Simulation summary

LAK on r2SCAN geometries gives an O atom (bonded to 1 In and 3 Zn; 2.71 Å from the defect) at an O vacancy holding one H (charge -1; as H on metal; the missing O was bonded to 1 In, 1 Ga and 2 Zn; nearest metals Zn at 1.8 Å, In at 2.0 Å, Ga at 2.2 Å, Zn at 2.3 Å and In at 3.4 Å) in a-InGaZnO4 obtained at a quenching rate of 270 K ps⁻¹ (remark: such values missed their lab check; a learned potential made the glass; it may ionize in a larger cell; metals trap two of the electrons, and in HSE06 such forms are almost never as stable as charge +1; includes a lasting rearrangement of the glass) a quadrupole coupling C_Q of ¹⁷O of 1.80 MHz.